First-principles data

Formula; Space group; System; Functional; Remark; Result
ScPt2Zn; P4/mmm; neutral Sc vacancy, 32-atom cell; r²SCAN; -; density of states within about 0.4 eV of the Fermi level 0.290 states/eV per atom
A15 Mo₃Al; Pm3̄n; substitutional indium impurity at the aluminum site (In(Al)), substitution level 1/8; r²SCAN; -; density of states within about 0.4 eV of the Fermi level 0.435 states/eV per atom
monoclinic Nb6C5; C2/m; Ta substituting for Nb (site 1 of 2), 1 in 18; HSE06; -; density of states within about 0.4 eV of the Fermi level 0.281 states/eV per atom
Y₄Ir₂Pd; C2/m; -; HSE06; -; density of states within about 0.4 eV of the Fermi level 0.430 states/eV per atom
Sr₂Ta₅O₉; P4/mmm; -; PBEsol; -; density of states within about 0.4 eV of the Fermi level 0.186 states/eV per atom
Y₂Pt₃AlSi₄; P4̄m2; -; PBEsol; doubtful; density of states within about 0.4 eV of the Fermi level 0.272 states/eV per atom
BaMgCu₂; R3̄m; substitutional lead impurity at the magnesium site (Pb(Mg)), substitution level 1/8; optB88-vdW; -; density of states within about 0.4 eV of the Fermi level 0.526 states/eV per atom
4Hb-TaSe2; P63/mmc; P substituting for Se (site 1 of 2), 1 in 24; r2SCAN+D3(BJ); -; density of states within about 0.4 eV of the Fermi level 0.520 states/eV per atom
VCr₅W₂; C2; -; r²SCAN; -; "density of states within about 0.4 eV of the Fermi level 0.570 states/eV per atom; energy of mixing from V3W and Cr3W in the Immm structure -39.37 meV/atom"
LaAg₅; F4̄3m; neutral silver vacancy (V(Ag)) (6-fold site), calculated in a cell of 24 atoms; HSE06; -; density of states within about 0.4 eV of the Fermi level 0.424 states/eV per atom
Nb₂Co₃Cu; R3̄m; neutral cobalt vacancy (V(Co)), calculated in a cell of 24 atoms; HISS; doubtful: the cells may be in different spin or electronic states, so their differences needn't come from the stated change; "density of states within about 0.4 eV of the Fermi level 0.473 states/eV per atom; net spin moment of the cell 28.67 μB"
rock-salt scandium monoselenide; -; substitutional rhenium impurity at the scandium site (Re(Sc)), substitution level 1/16; r2SCAN+SOC; -; density of states within about 0.4 eV of the Fermi level 0.561 states/eV per atom
RuRh₅Ni₂; I4/mmm; substitutional osmium impurity at the ruthenium site (Os(Ru)), substitution level 1/4; r²SCAN; -; "density of states within about 0.4 eV of the Fermi level 1.037 states/eV per atom; spin polarisation near the Fermi level -14.03 %; net spin moment of the cell 22.62 μB; largest spin moment on one atom 1.299 μB"
hexagonal close-packed titanium; -; -; r²SCAN; -; density of states within about 0.4 eV of the Fermi level 1.138 states/eV per atom
CrIr₃; Pm3̄m; -; vdW-DF-C09; doubtful: the average over energy may be far from the value at the Fermi level itself, and can even change the other way; "density of states within about 0.4 eV of the Fermi level 0.754 states/eV per atom; spin polarisation near the Fermi level 36.60 %"
Sr₄RuO₆; R3̄c; -; MVS; -; "density of states within about 0.4 eV of the Fermi level 0.222 states/eV per atom; spin polarisation near the Fermi level -99.93 %; largest spin moment on one atom 1.540 μB"